We ran r2SCAN+rVV10 on rhombohedral Fr5AgSb2 in R-3m and found that its average electron effective mass is 0.16 mₑ.
When monoclinic RbNaAgBi in P21/m is calculated with r2SCAN+rVV10, the average electron effective mass is 0.28 mₑ.